| Compound | Space group | Method | Color coordinate L* | a* coordinate in CIELAB color space | CIELAB b* | Chroma (C*ab) |
|---|---|---|---|---|---|---|
| ScRuPtAl | Pmmm | r²SCAN | 79 | 0.00 | 10 | 10 |
| WNi₃Pd₂ | Cmmm | r²SCAN | 86 | -1 | 0.00 | 1 |
| SrCuAu₄Zn₂ | R3̄m | r²SCAN | 89 | 0.00 | 6 | 6 |
| AgBi₂PtO₆ | R3 | r²SCAN | 57 | -1 | -2 | 2 |
| B20 CoSi | P213 | r²SCAN | 72 | -3 | 1 | 3 |
| ZrWRh₆ | P4/mmm | r²SCAN | 84 | 1 | 2 | 2 |
| La4PTe3 | I4/mmm | r²SCAN+rVV10 | 51 | -4 | -4 | 5 |
| BaTeSe | Imm2 | r²SCAN+rVV10 | 61 | 5 | 2 | 5 |
| LaNi₂B | P6₂22 | r²SCAN | 81 | 0.00 | 1 | 1 |
| YPd₉Au₂ | P4/mmm | r²SCAN | 80 | 5 | 3 | 5 |
| Nb3Co4B7 | Cmcm | r²SCAN | 78 | 1 | 4 | 4 |
| Ag4GaAl3 | C2/m | r²SCAN | 89 | 1 | 1 | 1 |
| YCu₂Ge₂ | I4/mmm | r²SCAN | 74 | 4 | -1 | 4 |
| BaTiCuAs₂ | I4̄m2 | r²SCAN | 66 | -1 | -4 | 4 |
| Ti₃Ga₇ | C2/m | r²SCAN | 78 | 1 | 3 | 3 |
| LaYTe₆ | Amm2 | r²SCAN+rVV10 | 74 | 15 | 18 | 24 |